First-principles data

According to vdW-DF-cx, the (101) facet of Ta4TiW5 (P4/mmm) (film 9.4 angstroms in thickness) (remark: doubtful: it includes the strain energy of another functional's geometry) has an E_surf of 3.81 J/m². According to r²SCAN+SOC, the (100) facet of ordered Sc2S0.5Te2.5 (C2/m) (film 8.4 angstroms in thickness) (remark: doubtful: it includes the strain energy of another functional's geometry) has an E_surf of 0.24 J/m². At the MACE-MPA-0+D3(BJ) (machine-learned potential) level, the (110) facet of Ba2Bi2Mg (Cmc21) (film 19.2 angstroms in thickness) shows an E_surf of 0.76 J/m². According to r²SCAN+rVV10, the (010) surface of Zr2Co2Al (Immm) (13.0 Å film) has an E_surf of 2.43 J/m². At the r²SCAN+rVV10+SOC level, the (10-10) facet of Al2MoTi3 (P-3m1) (film 3.9 angstroms in thickness) (remark: doubtful: it includes the strain energy of another functional's geometry) shows an E_surf of 2.56 J/m². According to GGA-PBEsol, the (010) facet of C3Ti2V2 (C2/m) (film 4.5 angstroms in thickness) has an E_surf of 3.59 J/m². According to SevenNet-l3i5 (machine-learned potential), the (100) facet of Pd2Y3 (P4/mbm) (film 3.8 angstroms in thickness) has an E_surf of 0.88 J/m². According to GGA-PBEsol, the (110) facet of RuV8 (I4/mmm) (film 18.8 angstroms in thickness) has an E_surf of 2.99 J/m². At the HSE06 level, the (010) surface of Sr6S5Se (C2/m) (6.4 Å film) shows an E_surf of 0.95 J/m². At the BEEF-vdW level, the (110) facet of Mg3RuSc4 (P4/mmm) (film 11.4 angstroms in thickness) (remark: doubtful: it includes the strain energy of another functional's geometry) shows an E_surf of 1.27 J/m². According to HSE06, the (010) facet of AsBi2La4N2 (C2/m) (film 8.3 angstroms in thickness) (remark: doubtful: it includes the strain energy of another functional's geometry) has an E_surf of 0.72 J/m². At the r²SCAN level, the (100) facet of Ag6Pd2Pt (C2/m) (film 16.9 angstroms in thickness) shows an E_surf of 1.31 J/m². According to r²SCAN, the (100) surface of In2AlN3 (I-4m2) (5.1 Å film) has an E_surf of 1.83 J/m². According to HSE06, the (110) facet of Al5Co4V (P4/mmm) (film 7.9 angstroms in thickness) (remark: doubtful: it includes the strain energy of another functional's geometry) has an E_surf of 2.40 J/m². At the PET-OMAD-S (machine-learned potential) level, the (10-10) surface of Mg3Sc3CuGe2 (P-62m) (6.0 Å film) shows an E_surf of 1.33 J/m². At the GGA-PBEsol level, the (10-10) surface of LaAuS2 (R-3m) (7.7 Å film) shows an E_surf of 0.56 J/m².